Simulation summary

When a Zn atom (bonded to 4 O; 2.66 Å from the defect) at interstitial H (charge -1; as a hydroxyl; nearest metals In at 2.6 Å, Zn at 2.7 Å, In at 2.7 Å, In at 2.7 Å and Zn at 2.8 Å) in amorphous In-Zn-O with In:Zn = 2:1 is calculated with HSE06 on r²SCAN geometries (remark: such values missed their lab check; a learned potential made the glass; it may ionize in a larger cell; metals trap two of the electrons, and in HSE06 such forms are almost never as stable as charge +1), the zinc-67 quadrupolar coupling C_Q is 32.0 MHz.
When a Zn atom (bonded to 4 O; to 3 O without the defect; 2.28 Å from the defect) at interstitial H (charge -1; as a hydroxyl; nearest metals Zn at 2.3 Å, Zn at 2.5 Å, Ga at 2.6 Å, Zn at 2.6 Å and Ga at 2.7 Å) in InGaZnO₄ in the amorphous phase is calculated with DFT-r2SCAN (remark: such values missed their lab check; a learned potential made the glass; metals trap two of the electrons, and in HSE06 such forms are almost never as stable as charge +1), the zinc-67 quadrupolar coupling C_Q is 9.4 MHz and the quadrupolar asymmetry parameter ηQ is 0.87.
We ran DFT-r2SCAN on a Zn atom (bonded to 4 O; 3.88 Å from the defect) at an O vacancy holding one H (charge -1; as H on metal; the missing O was bonded to 4 Zn; nearest metals Zn at 1.3 Å, Zn at 1.7 Å, Zn at 1.7 Å, Zn at 2.8 Å and In at 3.3 Å) in amorphous In-Zn-O with In:Zn = 1:3 (remark: such values missed their lab check; a learned potential made the glass; it may ionize in a larger cell; metals trap two of the electrons, and in HSE06 such forms are almost never as stable as charge +1; includes a lasting rearrangement of the glass) and found that its zinc-67 quadrupolar coupling C_Q is 19.0 MHz and its quadrupolar asymmetry parameter ηQ is 0.47.
When a Zn atom (neighbours O at 1.91, 1.96, 1.97 and 2.11 Å; nearest metal Ga at 3.07 Å; 3.98 Å from the defect) at an O vacancy (charge +2; the missing O was bonded to 2 In, 1 Ga and 1 Zn; nearest metals Ga at 2.1 Å, In at 2.3 Å, Zn at 2.5 Å, In at 2.7 Å and Ga at 3.6 Å) in amorphous oxide with a metal composition of In:Ga:Zn = 1:3:2 is calculated with DFT-r2SCAN (remark: such values missed their lab check; a learned potential made the glass; includes a lasting rearrangement of the glass), the zinc-67 quadrupolar coupling C_Q is -18.5 MHz and the quadrupolar asymmetry parameter ηQ is 0.57.
When a Zn atom (bonded to 4 O; to 5 O without the defect; 2.25 Å from the defect) at an O vacancy holding one H (charge +1; as H on metal; the missing O was bonded to 2 Ga and 1 Zn; nearest metals Ga at 1.8 Å, Zn at 2.3 Å, Ga at 2.3 Å, Zn at 3.1 Å and Ga at 3.1 Å) in amorphous oxide with a metal composition of In:Ga:Zn = 1:3:6 is calculated with HSE06 on r²SCAN geometries (remark: such values missed their lab check; a learned potential made the glass), the zinc-67 quadrupolar coupling C_Q is 22.2 MHz.
When a Zn atom (bonded to 4 O at 1.94 to 2.14 Å) in amorphous In-Ga-Zn oxide (In:Ga:Zn = 1:1:4) (defect-free, quenched sample 2) is calculated with DFT-r2SCAN (remark: such values missed their lab check; a learned potential made the glass), the zinc-67 quadrupolar coupling C_Q is 33.2 MHz and the quadrupolar asymmetry parameter ηQ is 0.40.
When a Zn atom (bonded to 4 O; 3.27 Å from the defect) at interstitial H (charge -1; as H on metal; nearest metals Zn at 1.8 Å, In at 1.9 Å, Zn at 3.0 Å, Zn at 3.1 Å and In at 3.2 Å) in amorphous oxide with a metal composition of In:Ga:Zn = 4:2:3 is calculated with HSE06 on r²SCAN geometries (remark: such values missed their lab check; a learned potential made the glass; usually not the lowest form at this charge), the zinc-67 quadrupolar coupling C_Q is -15.2 MHz.
We ran LAK on r²SCAN geometries on a Zn atom (bonded to 5 O at 1.96 to 2.34 Å) in amorphous In-Zn-O with In:Zn = 1:2 (defect-free, quenched sample 2) (remark: such values missed their lab check; a learned potential made the glass) and found that its zinc-67 quadrupolar coupling C_Q is -18.5 MHz.
We ran DFT-r2SCAN on a Zn atom (bonded to 3 O; to 4 O without the defect; 2.43 Å from the defect) at an O vacancy (charge 0; the missing O was bonded to 2 In and 2 Zn; nearest metals Zn at 1.6 Å, In at 1.9 Å, In at 2.2 Å, Zn at 2.4 Å and In at 3.5 Å) in amorphous oxide with a metal composition of In:Ga:Zn = 2:1:1 (remark: such values missed their lab check; a learned potential made the glass) and found that its zinc-67 quadrupolar coupling C_Q is 56.5 MHz and its quadrupolar asymmetry parameter ηQ is 0.14.
When a Zn atom (bonded to 4 O; 3.01 Å from the defect) at an O vacancy holding one H (charge -1; as H on metal; the missing O was bonded to 3 In and 1 Zn; nearest metals Zn at 1.7 Å, In at 2.1 Å, In at 2.4 Å, In at 2.5 Å and In at 3.5 Å) in amorphous oxide with a metal composition of In:Ga:Zn = 3:1:2 is calculated with LAK on r²SCAN geometries (remark: such values missed their lab check; a learned potential made the glass; it may ionize in a larger cell; metals trap two of the electrons, and in HSE06 such forms are almost never as stable as charge +1), the zinc-67 quadrupolar coupling C_Q is -17.7 MHz.
When a Zn atom (bonded to 4 O; 3.70 Å from the defect) at an O vacancy holding one H (charge -1; as H on metal; the missing O was bonded to 1 In and 3 Zn; nearest metals Zn at 1.6 Å, Zn at 1.8 Å, In at 2.0 Å, Zn at 2.2 Å and Zn at 3.1 Å) in amorphous oxide with a metal composition of In:Ga:Zn = 5:1:6 is calculated with HSE06 on r²SCAN geometries (remark: such values missed their lab check; a learned potential made the glass; it may ionize in a larger cell; metals trap two of the electrons, and in HSE06 such forms are almost never as stable as charge +1; the sign means little, as η is near 1), the zinc-67 quadrupolar coupling C_Q is -18.9 MHz.
When a Zn atom (bonded to 4 O at 1.91 to 2.11 Å) in amorphous In-Ga-Zn oxide (In:Ga:Zn = 2:3:1) (defect-free, quenched sample 2) is calculated with LAK on r²SCAN geometries (remark: such values missed their lab check; a learned potential made the glass), the zinc-67 quadrupolar coupling C_Q is 15.8 MHz.
We ran DFT-r2SCAN on a Zn atom (bonded to 4 O at 1.97 to 2.06 Å) in amorphous In-Zn-O with In:Zn = 1:1 (defect-free, quenched sample 1) (remark: such values missed their lab check; a learned potential made the glass) and found that its zinc-67 quadrupolar coupling C_Q is 19.5 MHz and its quadrupolar asymmetry parameter ηQ is 0.59.
When a Zn atom (bonded to 5 O; 3.81 Å from the defect) at interstitial H (charge -1; as a hydroxyl; nearest metals Zn at 2.4 Å, Ga at 2.5 Å, Zn at 2.5 Å, Zn at 2.5 Å and Ga at 3.0 Å) in amorphous Ga-Zn-O with Ga:Zn = 1:2 is calculated with LAK on r²SCAN geometries (remark: such values missed their lab check; a learned potential made the glass; metals trap two of the electrons, and in HSE06 such forms are almost never as stable as charge +1), the zinc-67 quadrupolar coupling C_Q is 13.6 MHz.
We ran DFT-r2SCAN on a Zn atom (neighbours O at 1.94, 1.97 and 2.09 Å; H at 1.67 Å; nearest metal Zn at 2.63 Å; 1.67 Å from the defect) at an O vacancy holding one H (charge +1; as H on metal; the missing O was bonded to 1 In and 2 Zn; nearest metals Zn at 1.8 Å, Zn at 1.9 Å, In at 2.8 Å, Zn at 2.8 Å and Zn at 3.3 Å) in amorphous In-Ga-Zn oxide (In:Ga:Zn = 1:1:2) (remark: such values missed their lab check; a learned potential made the glass) and found that its zinc-67 quadrupolar coupling C_Q is 20.3 MHz and its quadrupolar asymmetry parameter ηQ is 0.64.
We ran DFT-r2SCAN on a Zn atom (bonded to 4 O at 1.92 to 2.01 Å) in amorphous In-Zn-O with In:Zn = 1:5 (defect-free, quenched sample 1) (remark: such values missed their lab check; a learned potential made the glass) and found that its zinc-67 quadrupolar coupling C_Q is 31.0 MHz and its quadrupolar asymmetry parameter ηQ is 0.43.